Calculated properties

gaseous PtMe3, name: trimethylplatinum by ωB97M-V//ωB97X-D3(BJ) -> Pt 5d AO contribution to the excess-electron MO (optimized anion) 55 %, C 2p AO contribution to the excess-electron MO (optimized anion) 27 %, Pt 6s AO contribution to the excess-electron MO (optimized anion) 12 %, root-mean-square radius of the excess electron's orbital at the optimized anion geometry 1.6 Å